The (001) facet of Ta8Au (I4/mmm) (6.8 Å thin film) was studied in PBEsol, where its surface formation energy equals 3.01 J/m^2.

The (100) facet of NiCu3 (I4/mmm) (7.1 Å thin film) was studied in PBEsol, where its surface formation energy equals 2.08 J/m^2.